Relaxed structures from a DFT study of these cases, among others:
- the reaction Ga(C2H5)* + F* + C2H6(g) → Ga(C2H5)2* + HF(g) at a top Ga atom (originally bonded to 6 F) on GaF3(01-12) at its sixfold site
- the reaction Ga(C2H5)2* + F* → Ga vacancy + GaF(C2H5)2(g) at a top Ga atom (originally bonded to 6 F) on GaF3(01-12) at its sixfold site
- the reaction Ga* + 3 F* → Ga vacancy + GaF3(g) at a top Ga atom (originally bonded to 6 F) on GaF3(01-12) at its sixfold site
- the reaction Ga* + 3 F* + 2 C2H6(g) → Ga vacancy + GaF(C2H5)2(g) + 2 HF(g) at a top Ga atom (originally bonded to 6 F) on GaF3(01-12) at its sixfold site
- the vacancy left by removing a top Ga atom (originally bonded to 6 F) and 3 F on GaF3(01-12) at its sixfold site
- the etch reaction GaF3(s) + 2 C2H6(g) → GaF(C2H5)2(g) + 2 HF(g) of bulk GaF3 (R-3c)
- gaseous GaF(C2H5)2
- the reaction Ga(C2H5)* + F* + Zn(C2H5)2(g) → Ga(C2H5)2* + ZnF(C2H5)(g) at a top Ga atom (originally bonded to 6 F) on GaF3(01-12) at its sixfold site

They can include metastable forms and reference structures, such as a clean host or a free molecule. Learned potentials proposed many of the starting structures, and made any amorphous part.

A slab (C4F142Ga48H10), relaxed in r2SCAN+rVV10 with the first 56 atoms held:
204
Lattice="14.2072 0 0 0.9766 14.1736 0 0 0 30" pbc="T T F"
F 6.819 0.623 6
F 13.922 0.623 6
F 3.511 4.167 6.001
F 10.614 4.166 6
F 7.306 7.71 6
F 14.411 7.71 6
F 3.999 11.253 6
F 11.103 11.253 6
F 2.131 0.551 7.268
F 9.235 0.551 7.268
F 4.355 1.89 7.332
F 11.459 1.89 7.331
F 5.927 4.095 7.269
F 13.031 4.095 7.268
F 1.047 5.433 7.332
F 8.151 5.433 7.331
F 2.62 7.638 7.269
F 9.723 7.638 7.268
F 4.843 8.977 7.332
F 11.947 8.977 7.331
F 6.415 11.182 7.269
F 13.519 11.181 7.269
F 1.536 12.52 7.332
F 8.639 12.52 7.331
Ga 0.254 0.226 7.605
Ga 7.357 0.226 7.605
Ga 4.05 3.77 7.606
Ga 11.153 3.77 7.605
Ga 0.742 7.313 7.606
Ga 7.846 7.313 7.605
Ga 4.538 10.857 7.606
Ga 11.642 10.857 7.605
Ga 3.792 0.278 8.02
Ga 10.896 0.278 8.02
Ga 0.484 3.821 8.02
Ga 7.588 3.821 8.02
Ga 4.28 7.365 8.02
Ga 11.384 7.365 8.02
Ga 0.973 10.908 8.02
Ga 8.076 10.908 8.02
F 7.137 2.047 8.249
F 14.241 2.047 8.249
F 2.252 3.317 8.225
F 9.355 3.317 8.225
F 3.829 5.591 8.25
F 10.933 5.591 8.249
F 6.048 6.86 8.226
F 13.151 6.86 8.225
F 7.626 9.134 8.249
F 14.729 9.134 8.25
F 2.74 10.403 8.226
F 9.844 10.403 8.225
F 4.318 12.678 8.249
F 11.421 12.678 8.249
F 6.536 13.947 8.225
F 13.639 13.947 8.225
F 4.541 3.423 9.475
F 11.68 3.45 9.462
F 1.234 7.005 9.48
F 8.387 7.006 9.472
F 12.175 10.545 9.473
F 5.053 10.556 9.476
F 1.743 14.069 9.472
F 8.86 14.073 9.458
F 3.402 0.848 9.72
F 10.523 0.883 9.711
F 7.202 4.43 9.697
F 14.319 4.418 9.709
F 3.941 7.936 9.728
F 11.054 7.983 9.716
F 7.711 11.51 9.711
F 14.757 11.57 9.672
F 5.751 0.868 10.85
F 8.118 2.233 10.838
F 9.57 4.432 10.825
F 4.811 5.735 10.812
F 6.294 7.991 10.815
F 1.478 9.339 10.833
F 2.956 11.537 10.845
F 12.868 0.882 10.876
F 0.994 2.233 10.878
F 2.458 4.418 10.916
F 11.922 5.804 10.885
F 8.634 9.336 10.899
F 10.069 11.544 10.861
F 12.406 12.891 10.885
F 13.385 8.005 10.955
F 5.275 12.85 10.954
Ga 0.465 0.468 11.219
Ga 7.562 0.471 11.203
Ga 4.276 4.011 11.245
Ga 11.362 4.03 11.208
Ga 8.056 7.559 11.243
Ga 11.858 11.113 11.22
Ga 0.985 7.549 11.267
Ga 4.754 11.06 11.26
Ga 7.821 4.014 11.444
Ga 1.2 11.114 11.362
Ga 4.016 0.468 11.489
Ga 11.115 0.491 11.484
Ga 0.704 4.022 11.477
Ga 4.57 7.513 11.524
Ga 11.623 7.577 11.496
Ga 8.315 11.106 11.477
F 9.312 0.069 11.837
F 10.83 2.317 11.839
F 6.029 3.551 11.806
F 13.097 3.596 11.821
F 7.547 5.827 11.823
F 14.593 5.843 11.828
F 2.708 7.123 11.813
F 9.825 7.151 11.828
F 4.203 9.376 11.827
F 6.514 10.665 11.832
F 13.622 10.725 11.843
F 8.015 12.942 11.821
F 2.201 0.057 11.852
F 3.733 2.291 11.856
F 11.336 9.416 11.858
F 0.929 12.921 11.857
F 7.165 1.118 12.968
F 14.268 1.053 13.016
F 10.983 4.674 12.983
F 7.718 8.163 13.03
F 11.559 11.785 13.006
F 3.96 4.62 13.056
F 0.738 8.219 13.078
F 1.777 10.746 13.108
F 4.365 11.618 13.088
F 1.183 3.584 13.217
F 8.416 3.608 13.167
F 5.096 7.127 13.151
F 8.918 10.833 13.208
F 4.531 0.118 13.259
F 11.649 0.172 13.257
F 12.156 7.257 13.268
F 6.328 4.597 14.31
F 1.453 5.933 14.264
F 6.78 11.801 14.293
F 9.546 1.104 14.432
F 8.699 5.937 14.363
F 2.413 0.945 14.472
F 4.875 2.394 14.485
F 11.915 2.487 14.501
F 13.341 4.578 14.461
F 10.057 8.1 14.518
F 12.432 9.599 14.476
F 9.158 13.138 14.467
Ga 7.743 0.741 14.657
Ga 0.61 0.768 14.721
Ga 4.543 4.193 14.744
Ga 11.54 4.297 14.678
Ga 12 11.365 14.719
Ga 1.204 7.715 14.804
Ga 8.231 7.792 14.755
Ga 1.474 11.219 14.842
Ga 5.024 11.316 14.79
F 13.882 11.735 14.778
F 1.876 13.063 14.783
Ga 0.97 4.269 15.038
Ga 8.077 4.274 14.957
Ga 4.26 0.661 15.095
Ga 11.313 0.745 15.094
Ga 11.856 7.807 15.11
Ga 8.493 11.377 15.051
F 2.793 3.804 15.253
F 8.122 9.569 15.339
F 5.413 9.722 15.309
F 6.127 0.286 15.414
F 13.176 0.34 15.443
F 7.594 2.436 15.39
F 9.897 3.836 15.395
F 13.717 7.379 15.408
F 2.807 7.876 15.422
F 0.882 9.602 15.438
F 10.375 10.951 15.422
F 11.872 13.057 15.442
F 0.505 2.423 15.491
F 11.417 5.949 15.482
F 3.158 11.014 15.477
F 4.801 13.001 15.492
F 7.114 7.21 15.942
F 4.817 4.968 16.339
F 0.673 4.902 16.639
F 8.114 11.986 16.644
F 3.844 1.234 16.691
F 10.945 1.264 16.718
F 7.69 4.696 16.686
F 11.575 8.414 16.72
H 4.96 7.682 17.007
H 5.893 2.406 17.555
Ga 6.107 4.888 17.944
C 4.853 7.517 18.077
H 3.888 7.035 18.244
H 6.97 7.181 18.435
C 5.881 3.028 18.453
H 3.708 3.065 18.645
C 6.015 6.694 18.64
H 4.818 8.498 18.559
H 6.754 2.737 19.045
C 4.586 2.808 19.24
H 4.478 1.761 19.529
H 5.932 6.593 19.727
H 4.559 3.407 20.154

A slab (C4F142Ga48H10), relaxed in r2SCAN+rVV10 with the first 56 atoms held:
204
Lattice="14.2072 0 0 0.9766 14.1736 0 0 0 30" pbc="T T F"
F 6.819 0.623 6
F 13.922 0.623 6
F 3.511 4.167 6.001
F 10.614 4.166 6
F 7.306 7.71 6
F 14.411 7.71 6
F 3.999 11.253 6
F 11.103 11.253 6
F 2.131 0.551 7.268
F 9.235 0.551 7.268
F 4.355 1.89 7.332
F 11.459 1.89 7.331
F 5.927 4.095 7.269
F 13.031 4.095 7.268
F 1.047 5.433 7.332
F 8.151 5.433 7.331
F 2.62 7.638 7.269
F 9.723 7.638 7.268
F 4.843 8.977 7.332
F 11.947 8.977 7.331
F 6.415 11.182 7.269
F 13.519 11.181 7.269
F 1.536 12.52 7.332
F 8.639 12.52 7.331
Ga 0.254 0.226 7.605
Ga 7.357 0.226 7.605
Ga 4.05 3.77 7.606
Ga 11.153 3.77 7.605
Ga 0.742 7.313 7.606
Ga 7.846 7.313 7.605
Ga 4.538 10.857 7.606
Ga 11.642 10.857 7.605
Ga 3.792 0.278 8.02
Ga 10.896 0.278 8.02
Ga 0.484 3.821 8.02
Ga 7.588 3.821 8.02
Ga 4.28 7.365 8.02
Ga 11.384 7.365 8.02
Ga 0.973 10.908 8.02
Ga 8.076 10.908 8.02
F 7.137 2.047 8.249
F 14.241 2.047 8.249
F 2.252 3.317 8.225
F 9.355 3.317 8.225
F 3.829 5.591 8.25
F 10.933 5.591 8.249
F 6.048 6.86 8.226
F 13.151 6.86 8.225
F 7.626 9.134 8.249
F 14.729 9.134 8.25
F 2.74 10.403 8.226
F 9.844 10.403 8.225
F 4.318 12.678 8.249
F 11.421 12.678 8.249
F 6.536 13.947 8.225
F 13.639 13.947 8.225
F 4.541 3.424 9.476
F 11.681 3.45 9.462
F 1.234 7.005 9.481
F 8.388 7.005 9.471
F 12.175 10.545 9.473
F 5.052 10.557 9.477
F 1.743 14.069 9.472
F 8.86 14.072 9.458
F 3.402 0.846 9.721
F 10.523 0.883 9.711
F 7.2 4.432 9.696
F 14.32 4.418 9.71
F 3.941 7.935 9.727
F 11.054 7.983 9.716
F 7.71 11.51 9.711
F 14.758 11.57 9.672
F 5.75 0.867 10.85
F 8.118 2.234 10.836
F 9.57 4.433 10.823
F 4.813 5.735 10.813
F 6.295 7.991 10.812
F 1.478 9.339 10.833
F 12.867 0.882 10.876
F 0.994 2.234 10.879
F 2.46 4.419 10.92
F 11.923 5.804 10.885
F 8.635 9.337 10.897
F 2.957 11.539 10.85
F 10.068 11.545 10.861
F 12.405 12.891 10.886
F 13.385 8.005 10.957
F 5.274 12.849 10.959
Ga 0.464 0.469 11.218
Ga 7.561 0.471 11.202
Ga 4.277 4.011 11.248
Ga 11.363 4.03 11.207
Ga 8.056 7.56 11.242
Ga 11.857 11.113 11.22
Ga 0.986 7.549 11.267
Ga 4.755 11.058 11.264
Ga 7.821 4.015 11.441
Ga 1.199 11.115 11.362
Ga 4.015 0.468 11.49
Ga 11.114 0.492 11.484
Ga 0.704 4.022 11.477
Ga 4.57 7.512 11.521
Ga 11.622 7.578 11.496
Ga 8.315 11.106 11.476
F 9.311 0.07 11.836
F 10.83 2.318 11.839
F 6.031 3.551 11.807
F 13.097 3.596 11.82
F 7.548 5.828 11.823
F 14.594 5.843 11.83
F 2.709 7.121 11.812
F 9.825 7.152 11.829
F 4.202 9.375 11.826
F 6.515 10.663 11.832
F 13.621 10.725 11.843
F 8.015 12.942 11.822
F 2.199 0.058 11.853
F 3.732 2.291 11.857
F 11.335 9.416 11.858
F 0.928 12.922 11.857
F 7.163 1.118 12.967
F 14.265 1.055 13.015
F 10.983 4.674 12.981
F 7.72 8.167 13.027
F 11.556 11.785 13.006
F 3.968 4.619 13.063
F 5.099 7.133 13.15
F 0.742 8.219 13.078
F 1.774 10.746 13.108
F 4.368 11.607 13.098
F 1.185 3.585 13.217
F 8.416 3.609 13.163
F 8.916 10.833 13.21
F 4.527 0.115 13.26
F 11.649 0.173 13.257
F 12.152 7.257 13.269
F 6.33 4.603 14.316
F 1.456 5.934 14.265
F 6.777 11.8 14.293
F 9.544 1.104 14.426
F 8.702 5.94 14.361
F 2.41 0.945 14.473
F 4.876 2.39 14.474
F 11.919 2.486 14.506
F 13.343 4.581 14.453
F 10.054 8.099 14.533
F 12.427 9.599 14.475
F 9.156 13.138 14.468
Ga 7.742 0.741 14.655
Ga 0.606 0.769 14.721
Ga 11.544 4.297 14.675
Ga 11.994 11.364 14.719
Ga 4.547 4.187 14.751
Ga 1.206 7.716 14.805
Ga 8.223 7.791 14.754
Ga 1.468 11.22 14.841
Ga 5.022 11.322 14.805
F 13.876 11.735 14.779
F 1.87 13.065 14.777
Ga 0.97 4.27 15.036
Ga 8.082 4.275 14.95
Ga 4.258 0.665 15.095
Ga 11.31 0.745 15.094
Ga 11.856 7.806 15.111
Ga 8.488 11.376 15.051
F 2.794 3.811 15.254
F 8.118 9.567 15.339
F 6.126 0.289 15.414
F 13.172 0.342 15.447
F 7.595 2.439 15.384
F 9.901 3.833 15.388
F 13.718 7.376 15.403
F 2.805 7.875 15.434
F 0.878 9.602 15.434
F 5.417 9.75 15.381
F 10.37 10.949 15.425
F 11.868 13.056 15.441
F 0.503 2.424 15.489
F 11.419 5.947 15.483
F 3.15 11.021 15.48
F 4.797 13.009 15.5
F 7.083 7.207 15.918
F 4.84 4.895 16.376
F 0.662 4.896 16.639
F 8.11 11.989 16.643
F 3.845 1.249 16.688
F 10.929 1.258 16.718
F 7.72 4.7 16.684
F 11.594 8.411 16.725
H 5.938 2.345 17.473
H 5.68 7.227 17.866
Ga 6.153 4.791 17.959
H 8.168 7.136 18.311
C 6.027 2.907 18.405
C 6.087 6.595 18.656
H 6.981 2.615 18.854
H 3.9 2.852 18.879
C 7.447 7.114 19.128
C 4.855 2.58 19.333
H 4.813 1.51 19.543
H 5.365 6.592 19.478
H 7.36 8.133 19.512
H 7.868 6.5 19.927
H 4.935 3.103 20.288

A slab (C4F142Ga48H10), relaxed in r2SCAN+rVV10 with the first 56 atoms held:
204
Lattice="14.2072 0 0 0.9766 14.1736 0 0 0 30" pbc="T T F"
F 6.819 0.623 6
F 13.922 0.623 6
F 3.511 4.167 6.001
F 10.614 4.166 6
F 7.306 7.71 6
F 14.411 7.71 6
F 3.999 11.253 6
F 11.103 11.253 6
F 2.131 0.551 7.268
F 9.235 0.551 7.268
F 4.355 1.89 7.332
F 11.459 1.89 7.331
F 5.927 4.095 7.269
F 13.031 4.095 7.268
F 1.047 5.433 7.332
F 8.151 5.433 7.331
F 2.62 7.638 7.269
F 9.723 7.638 7.268
F 4.843 8.977 7.332
F 11.947 8.977 7.331
F 6.415 11.182 7.269
F 13.519 11.181 7.269
F 1.536 12.52 7.332
F 8.639 12.52 7.331
Ga 0.254 0.226 7.605
Ga 7.357 0.226 7.605
Ga 4.05 3.77 7.606
Ga 11.153 3.77 7.605
Ga 0.742 7.313 7.606
Ga 7.846 7.313 7.605
Ga 4.538 10.857 7.606
Ga 11.642 10.857 7.605
Ga 3.792 0.278 8.02
Ga 10.896 0.278 8.02
Ga 0.484 3.821 8.02
Ga 7.588 3.821 8.02
Ga 4.28 7.365 8.02
Ga 11.384 7.365 8.02
Ga 0.973 10.908 8.02
Ga 8.076 10.908 8.02
F 7.137 2.047 8.249
F 14.241 2.047 8.249
F 2.252 3.317 8.225
F 9.355 3.317 8.225
F 3.829 5.591 8.25
F 10.933 5.591 8.249
F 6.048 6.86 8.226
F 13.151 6.86 8.225
F 7.626 9.134 8.249
F 14.729 9.134 8.25
F 2.74 10.403 8.226
F 9.844 10.403 8.225
F 4.318 12.678 8.249
F 11.421 12.678 8.249
F 6.536 13.947 8.225
F 13.639 13.947 8.225
F 4.555 3.44 9.469
F 11.66 3.453 9.475
F 1.272 7.001 9.457
F 8.353 7.02 9.492
F 5.053 10.544 9.485
F 12.174 10.534 9.465
F 1.752 14.066 9.468
F 8.869 14.074 9.454
F 3.389 0.898 9.694
F 10.531 0.874 9.714
F 7.206 4.442 9.694
F 14.287 4.385 9.705
F 3.935 7.963 9.724
F 11.023 7.959 9.719
F 7.713 11.51 9.709
F 14.822 11.515 9.713
F 5.769 0.891 10.812
F 2.438 4.398 10.826
F 4.814 5.783 10.802
F 10.074 11.53 10.845
F 12.878 0.882 10.884
F 1.005 2.22 10.867
F 8.116 2.253 10.853
F 9.556 4.434 10.884
F 11.906 5.792 10.886
F 6.263 7.984 10.928
F 13.366 7.995 10.886
F 1.516 9.328 10.859
F 8.615 9.328 10.914
F 2.973 11.507 10.894
F 5.293 12.876 10.88
F 12.411 12.876 10.878
Ga 0.476 0.454 11.22
Ga 7.575 0.478 11.194
Ga 4.25 4.028 11.227
Ga 11.365 4.015 11.233
Ga 0.964 7.557 11.213
Ga 11.871 11.097 11.217
Ga 8.065 7.562 11.275
Ga 4.771 11.077 11.259
Ga 4.027 0.487 11.426
Ga 11.131 0.473 11.489
Ga 0.712 3.998 11.474
Ga 7.794 4.028 11.451
Ga 4.532 7.522 11.51
Ga 11.624 7.562 11.498
Ga 1.221 11.094 11.475
Ga 8.331 11.117 11.472
F 14.601 5.836 11.724
F 2.234 0.056 11.835
F 9.318 0.067 11.831
F 10.829 2.3 11.837
F 5.995 3.589 11.797
F 13.111 3.596 11.848
F 7.508 5.85 11.825
F 2.709 7.129 11.836
F 11.33 9.395 11.845
F 6.529 10.683 11.827
F 13.621 10.683 11.829
F 8.018 12.948 11.816
F 3.746 2.297 11.861
F 9.816 7.147 11.858
F 4.248 9.352 11.887
F 0.931 12.924 11.85
F 3.822 4.725 12.924
F 0.121 1.081 13.009
F 7.187 1.116 12.956
F 11.019 4.656 13.004
F 0.672 8.198 12.998
F 4.466 11.74 13.03
F 11.536 11.737 12.993
F 7.671 8.166 13.079
F 11.66 0.114 13.248
F 4.659 0.178 13.182
F 1.231 3.557 13.218
F 8.247 3.693 13.223
F 5.001 6.953 13.249
F 1.775 10.753 13.221
F 8.925 10.809 13.201
F 12.174 7.228 13.258
F 1.025 5.849 14.11
F 11.822 2.406 14.432
F 6.004 4.673 14.405
F 8.428 6.018 14.424
F 6.841 11.789 14.373
F 9.238 13.124 14.394
F 2.531 0.807 14.481
F 9.575 1.086 14.481
Ga 4.321 5.62 14.513
F 10.054 8.061 14.503
F 5.509 9.479 14.499
F 12.434 9.508 14.488
F 13.911 11.564 14.515
Ga 7.793 0.729 14.638
F 1.961 13.029 14.555
Ga 0.696 0.673 14.686
Ga 11.476 4.209 14.724
F 13.311 4.326 14.734
Ga 1.173 7.596 14.667
Ga 5.103 11.176 14.687
Ga 12.095 11.312 14.681
F 2.961 7.197 14.782
Ga 8.249 7.846 14.795
Ga 4.345 0.468 15
Ga 7.828 4.283 15.012
Ga 8.613 11.411 15.04
Ga 11.37 0.678 15.107
Ga 1.063 4.209 15.061
Ga 11.865 7.753 15.127
Ga 1.524 11.206 15.091
F 2.996 4.44 15.181
F 6.193 0.14 15.346
F 7.466 2.396 15.332
F 9.782 3.866 15.325
F 3.381 10.891 15.319
F 13.255 0.355 15.422
F 11.406 5.913 15.446
F 1.314 9.291 15.363
F 8.154 9.611 15.368
F 10.451 10.921 15.386
F 11.973 12.998 15.439
F 0.803 2.343 15.492
F 13.728 7.4 15.464
F 4.889 12.929 15.522
F 4.376 1.939 15.904
F 4.849 6.174 16.161
F 7.227 7.458 16.231
H 4.116 8.886 16.465
F 8.27 12.007 16.649
F 11.016 1.225 16.724
F 7.587 4.703 16.68
F 0.86 4.884 16.66
F 11.495 8.331 16.73
H 6.207 10.355 16.714
F 1.17 11.629 16.746
C 4.666 8.958 17.402
H 4.761 11.136 17.442
C 5.436 10.275 17.491
Ga 5.7 7.316 17.565
H 3.922 8.916 18.205
H 5.994 10.387 18.423
H 6.764 5.28 18.585
H 4.27 5.053 19.009
C 6.187 6.105 18.995
C 4.913 5.612 19.693
H 6.829 6.647 19.695
H 4.321 6.432 20.106
H 5.16 4.945 20.522

A slab (C4F142Ga48H10), relaxed in r2SCAN+rVV10 with the first 56 atoms held:
204
Lattice="14.2072 0 0 0.9766 14.1736 0 0 0 30" pbc="T T F"
F 6.819 0.623 6
F 13.922 0.623 6
F 3.511 4.167 6.001
F 10.614 4.166 6
F 7.306 7.71 6
F 14.411 7.71 6
F 3.999 11.253 6
F 11.103 11.253 6
F 2.131 0.551 7.268
F 9.235 0.551 7.268
F 4.355 1.89 7.332
F 11.459 1.89 7.331
F 5.927 4.095 7.269
F 13.031 4.095 7.268
F 1.047 5.433 7.332
F 8.151 5.433 7.331
F 2.62 7.638 7.269
F 9.723 7.638 7.268
F 4.843 8.977 7.332
F 11.947 8.977 7.331
F 6.415 11.182 7.269
F 13.519 11.181 7.269
F 1.536 12.52 7.332
F 8.639 12.52 7.331
Ga 0.254 0.226 7.605
Ga 7.357 0.226 7.605
Ga 4.05 3.77 7.606
Ga 11.153 3.77 7.605
Ga 0.742 7.313 7.606
Ga 7.846 7.313 7.605
Ga 4.538 10.857 7.606
Ga 11.642 10.857 7.605
Ga 3.792 0.278 8.02
Ga 10.896 0.278 8.02
Ga 0.484 3.821 8.02
Ga 7.588 3.821 8.02
Ga 4.28 7.365 8.02
Ga 11.384 7.365 8.02
Ga 0.973 10.908 8.02
Ga 8.076 10.908 8.02
F 7.137 2.047 8.249
F 14.241 2.047 8.249
F 2.252 3.317 8.225
F 9.355 3.317 8.225
F 3.829 5.591 8.25
F 10.933 5.591 8.249
F 6.048 6.86 8.226
F 13.151 6.86 8.225
F 7.626 9.134 8.249
F 14.729 9.134 8.25
F 2.74 10.403 8.226
F 9.844 10.403 8.225
F 4.318 12.678 8.249
F 11.421 12.678 8.249
F 6.536 13.947 8.225
F 13.639 13.947 8.225
F 4.536 3.434 9.486
F 11.685 3.451 9.464
F 1.247 6.991 9.465
F 8.37 7.018 9.489
F 5.056 10.542 9.468
F 12.177 10.545 9.469
F 1.742 14.075 9.474
F 8.868 14.072 9.455
F 3.402 0.847 9.716
F 10.53 0.889 9.711
F 7.198 4.439 9.692
F 14.329 4.416 9.715
F 3.943 7.923 9.735
F 11.023 7.982 9.71
F 7.71 11.507 9.712
F 14.759 11.579 9.669
F 5.759 0.865 10.843
F 8.13 2.238 10.828
F 9.574 4.437 10.826
F 4.791 5.732 10.848
F 1.474 9.349 10.803
F 2.954 11.536 10.838
F 12.877 0.89 10.884
F 1 2.241 10.903
F 2.465 4.425 10.944
F 11.919 5.806 10.878
F 6.288 7.996 10.854
F 13.36 7.993 10.866
F 8.626 9.334 10.932
F 10.072 11.546 10.852
F 5.28 12.837 10.907
F 12.411 12.899 10.88
Ga 0.474 0.469 11.223
Ga 7.571 0.476 11.196
Ga 11.369 4.034 11.209
Ga 0.96 7.562 11.223
Ga 4.755 11.056 11.245
Ga 11.86 11.119 11.215
Ga 4.279 3.999 11.275
Ga 8.045 7.561 11.278
Ga 7.823 4.018 11.427
Ga 1.201 11.117 11.361
Ga 4.025 0.446 11.477
Ga 11.123 0.497 11.484
Ga 0.711 4.033 11.49
Ga 4.547 7.515 11.547
Ga 11.617 7.583 11.481
Ga 8.316 11.113 11.476
F 2.206 0.038 11.837
F 9.321 0.076 11.836
F 3.729 2.263 11.839
F 10.836 2.325 11.841
F 6.043 3.538 11.805
F 13.105 3.607 11.834
F 7.542 5.825 11.829
F 14.597 5.856 11.838
F 2.674 7.157 11.828
F 9.823 7.156 11.842
F 4.2 9.381 11.826
F 6.514 10.675 11.838
F 13.623 10.725 11.832
F 8.021 12.948 11.817
F 11.342 9.42 11.852
F 0.932 12.921 11.864
F 0.083 1.051 13.025
F 7.182 1.127 12.958
F 10.995 4.683 12.985
F 0.577 8.255 12.982
F 11.575 11.797 12.999
F 3.997 4.537 13.11
F 7.728 8.143 13.102
F 1.766 10.731 13.114
F 4.357 11.634 13.062
F 4.539 0.008 13.225
F 1.212 3.643 13.243
F 8.411 3.628 13.16
F 5.11 7.115 13.158
F 12.176 7.259 13.247
F 8.948 10.852 13.197
F 11.661 0.192 13.259
F 4.878 2.253 14.297
F 6.298 4.668 14.324
F 6.809 11.818 14.281
F 2.442 0.903 14.438
F 9.567 1.139 14.439
F 1.532 6.001 14.363
F 8.647 5.986 14.357
F 12.476 9.614 14.446
F 9.209 13.16 14.432
F 11.938 2.513 14.516
F 13.371 4.609 14.475
F 10.123 8.143 14.518
Ga 7.768 0.759 14.646
Ga 0.645 0.765 14.728
Ga 11.563 4.32 14.68
Ga 1.217 7.817 14.656
F 2.884 8.284 14.684
Ga 5.055 11.285 14.733
Ga 12.04 11.379 14.707
Ga 4.606 3.997 14.787
Ga 8.319 7.833 14.822
F 13.918 11.738 14.759
F 1.901 13.052 14.834
Ga 8.075 4.286 14.93
Ga 1.516 11.206 14.857
Ga 8.536 11.421 15.028
Ga 4.295 0.586 15.061
Ga 11.338 0.761 15.096
Ga 0.997 4.301 15.061
Ga 11.919 7.826 15.092
F 5.46 9.653 15.111
F 2.838 3.895 15.319
F 8.134 9.625 15.314
F 6.167 0.257 15.393
F 13.203 0.363 15.444
F 7.582 2.459 15.36
F 9.901 3.879 15.377
F 13.786 7.405 15.365
F 10.414 10.962 15.407
F 11.908 13.07 15.436
F 0.57 2.431 15.48
F 11.445 5.978 15.471
F 0.887 9.623 15.518
F 3.211 10.997 15.474
F 4.839 12.946 15.499
H 5.026 7.045 15.587
F 7.576 7.34 16.328
F 5.144 3.935 16.512
H 3.785 6.221 16.541
F 3.875 1.227 16.626
F 7.657 4.769 16.619
C 4.731 6.778 16.604
F 8.164 12.035 16.622
F 10.961 1.274 16.72
F 0.68 4.879 16.679
F 11.681 8.427 16.711
H 3.799 8.705 16.969
C 4.52 8.04 17.448
Ga 5.992 5.577 17.474
H 5.451 8.599 17.557
H 4.148 7.797 18.446
H 6.753 3.952 19.178
C 6.508 5.014 19.257
H 7.438 5.527 19.511
H 4.493 4.762 20.065
C 5.432 5.26 20.316
H 5.216 6.323 20.433
H 5.746 4.883 21.292
